First-principles data

DFT-HSE06 run on Ti3TaMo8 in Immm, (001) facet, slab thickness = 4.8 Å finished: electronic DOS in a window of about ±0.2 eV centered on the Fermi energy = 0.753 states/eV per atom
GAM run on SrPtZn in P4/nmm, (100) surface, 10.8 Å film finished: electronic DOS in a window of about ±0.2 eV centered on the Fermi energy = 0.481 states/eV per atom
DFT-HSE06 run on Nb2Si in I4/mcm, (100) surface, 6.1 Å film finished: electronic DOS in a window of about ±0.2 eV centered on the Fermi energy = 0.829 states/eV per atom
DFT-HSE06 run on YCo4Sn6 in I-42m, (100) facet, slab thickness = 9.9 Å finished: electronic DOS in a window of about ±0.2 eV centered on the Fermi energy = 0.246 states/eV per atom, spin polarization around the Fermi energy = 31.64 %, maximum local spin moment = 1.868 μB
DFT-r2SCAN run on Ag9Cu in P4/mmm, (101) facet, slab thickness = 8.5 Å finished: electronic DOS in a window of about ±0.2 eV centered on the Fermi energy = 0.289 states/eV per atom
DFT-r2SCAN run on Ti2Mo5 in R-3m, (0001) surface, 19.1 Å film finished: electronic DOS in a window of about ±0.2 eV centered on the Fermi energy = 0.851 states/eV per atom
DFT-HSE06 run on Nb4SbSe8 in F-43m, (001) facet, slab thickness = 15.8 Å finished: electronic DOS in a window of about ±0.2 eV centered on the Fermi energy = 0.266 states/eV per atom
DFT-PBEsol run on Rh2Au3Zn4 in P-3m1, (10-10) surface, 14.8 Å film finished: electronic DOS in a window of about ±0.2 eV centered on the Fermi energy = 0.354 states/eV per atom
r²SCAN+rVV10 run on LaAlGe (lanthanum aluminum germanide), (110) film, film thickness ~8 Å finished: electronic DOS in a window of about ±0.2 eV centered on the Fermi energy = 0.468 states/eV per atom
PBEsol+D3(BJ) run on ordered Cd0.8Hg0.2O in I4/m, (001) facet, slab thickness = 4.7 Å finished: electronic DOS in a window of about ±0.2 eV centered on the Fermi energy = 0.216 states/eV per atom
r²SCAN+SOC run on Li2MgIn in Fm-3m, (110) facet, slab thickness = 7.0 Å finished: electronic DOS in a window of about ±0.2 eV centered on the Fermi energy = 0.426 states/eV per atom
DFT-HSE06 run on ordered InP0.2As0.8 in I4/mmm, (100) facet, slab thickness = 4.0 Å finished: electronic DOS in a window of about ±0.2 eV centered on the Fermi energy = 0.199 states/eV per atom
DFT-r2SCAN run on HfZr4Zn in P4/mmm, (101) facet, slab thickness = 12.2 Å finished: electronic DOS in a window of about ±0.2 eV centered on the Fermi energy = 1.261 states/eV per atom
DFT-r2SCAN run on CaPtAs in P-6m2, (11-20) facet, slab thickness = 10.5 Å finished: electronic DOS in a window of about ±0.2 eV centered on the Fermi energy = 0.361 states/eV per atom
r²SCAN+SOC run on ordered TaW0.5Mo0.5C2 in P3m1 finished: electronic DOS in a window of about ±0.2 eV centered on the Fermi energy = 0.413 states/eV per atom
DFT-HSE06 run on PtPd6Au2 in C2/m, (100) facet, slab thickness = 16.7 Å finished: electronic DOS in a window of about ±0.2 eV centered on the Fermi energy = 0.887 states/eV per atom